Calculated properties

With PBE0@PBE, we obtain for sodium silver chloride (Na4AgCl5) in Immm a calculated band gap of 5.0 eV. Calculations on KMgSb in P4/nmm with GW (G₀W₀@PBE) yield a calculated band gap of 2.2 eV.